Simulation summary

r²SCAN+rVV10 with HSE06 band edges predicts that chlorine incorporated on the sulfur sublattice in PdGeS₃ (space group C2/m, monoclinic) (Wyckoff site 4i, x = 0.13, y = 0, z = 0.97) has an emission width at 300 K (hole capture at charge 0) of 0.46 eV.
r²SCAN gives the (110) surface of beta-B2O3 (space group Cmc21) (ending in BO over O) an outer atoms move out from slab middle (B) of -0.34 Å and an outer atoms move out from slab middle (O) of -0.07 Å.